First-principles data

Calculations on LaAsTe (space group Pnma) with DFT-HSE06 yield a computed E_g^dir of 0.46 eV and a computed E_gap with SO coupling of 0.39 eV.